Calculated properties

[DFT (PBEsol)] monoclinic In2AgNi in P2_1/m, no. 11: average distance from the In site to its 12 nearest neighbors = 2.990 angstrom
[PET-MAD-S 1.6 (machine-learned potential)] tetragonal Sn2Ag2La in I4/mmm, no. 139: enthalpy of formation = -0.46 eV/atom